DFT results

Formula  Case  Functional  Remark  Result
hydroxylated α-Al2O3 substrate, (0001) face, bridging OH site density 15.3 nm⁻²  reaction O-H* + SiH2(NEt2)2 → O-SiH2(NEt2)* + HNEt2 (first ligand exchange), 1.37 nm² slab cell  r2SCAN+rVV10  not checked against measurements  ΔE_ads before reaction (negative if bound) -0.80 eV; reaction energy from separated reactants to separated products -0.79 eV; E(separated products, best site found) − E(separated reactants) -1.12 eV; reaction energy excluding product desorption (separated reactants to adsorbed products) -1.37 eV; desorption energy E_des (gaseous product) 0.58 eV
one Pd atom filling a single Al vacancy 4.9 Å beneath the Al/Sc-terminated (111) facet of Al3Sc  -  r2SCAN+rVV10 on rescaled rev-vdW-DF2 geometries  the same calculation in rev-vdW-DF2 missed its lab check on pure metals  formation energy of substitutional Pd on the Al site (referenced to the elemental solids) -0.88 eV
a-In-Ga-O (cation ratio In:Ga = 3:1)  In atom (bonded to 5 O; 2.68 Å from the defect) at interstitial H (charge +1; as a hydroxyl; nearest metals In at 2.5 Å, In at 2.7 Å, In at 2.7 Å, Ga at 2.8 Å and Ga at 2.9 Å)  HSE06 on r2SCAN geometries  such values missed their lab check, which had only other elements; a learned potential made the glass; includes a lasting rearrangement of the glass  ¹¹⁵In NMR quadrupolar coupling parameter C_Q 262 MHz
layered hexagonal (held flat) Al0.83Sc0.17N with La on 4.17% of the cation sites  stress-free, one quasi-random Al38Sc8La2N48 cell  r²SCAN  not checked against measurements  energy relative to the wurtzite phase 214.8 meV per formula unit